Calculated properties

| Crystal | Symmetry | System | Method | Remark | ¹¹B isotropic HFCC [MHz] | ¹¹B anisotropic hyperfine constant b (A∥ = a + 2b) [MHz] |
|---|---|---|---|---|---|---|
| BN | F-43m | C on B's site next to a vacancy of N, charge +1, spin 1/2, about C3v symmetry, nucleus: B with 4 N at 1.55 to 1.58 Å, 2.46 Å from the atom with the most spin, mean of 3 alike | r2SCAN on HSE06 geometries | in a test radical the isotropic part was over 25% off the all-electron value | 19.4 | 2.42 |